Simulation summary

We ran TASK on r2SCAN geometries on Sn-doped GaP (F-43m, 7.7×10²⁰ cm⁻³, 3.12% of Ga sites substituted) (neutral dopants arranged periodically, fixed undoped r2SCAN cell, without spin-orbit interaction) (remark: not checked against measurements) and found that its number of free electrons per dopant atom is 1.